Calculated properties

trigonal SnMo$_{3}$S$_{5}$Se$_{3}$ [P3m1] | PBE+D3(BJ) | formation enthalpy -0.64 eV/atom
cubic In$_{4}$CdZnO$_{8}$ [F-43m] | DFT-PBE | formation enthalpy -1.47 eV/atom
AuScSSe [R3m] | SevenNet-l3i5 (machine-learned potential) (remark: doubtful: it relaxed to a cell whose proportions differ from the given one's by over 8%) | formation enthalpy -0.93 eV/atom
trigonal ReSnS$_{3}$Se [P3m1] | MACE-MPA-0 (machine-learned potential) (remark: doubtful: it includes the strain energy of another functional's geometry) | formation enthalpy -0.09 eV/atom
monoclinic Mo$_{7}$Ti [P2/m] | PBE+D2 (remark: doubtful: it includes the strain energy of another functional's geometry) | formation enthalpy -0.07 eV/atom
tetragonal CdSnSSe [P4/mmm] | r2SCAN+rVV10 | formation enthalpy -0.55 eV/atom
rhombohedral CrNi$_{6}$O$_{8}$ [R-3m] | PBE+U | formation enthalpy -1.38 eV/atom
trigonal MoSeTe [P3m1], P3m1 ordering, 14% unlike pairs | DFT-r2SCAN (remark: doubtful: it includes the strain energy of another functional's geometry) | formation enthalpy -0.49 eV/atom
tetragonal In$_{2}$Sc$_{2}$YN$_{5}$ [I4mm] | DFT (LDA) | formation enthalpy -1.29 eV/atom
trigonal TaK$_{3}$Sb$_{2}$O$_{9}$ [P-3m1] | DFT (LDA) | formation enthalpy -2.27 eV/atom
Zr3TiO8 [P-4m2] | PW91 (remark: doubtful: it includes the strain energy of another functional's geometry) | formation enthalpy -3.46 eV/atom
tetragonal Ti$_{2}$BiKO$_{6}$ [I-42m] | MACE-MPA-0+D3(BJ) (machine-learned potential) | formation enthalpy -2.61 eV/atom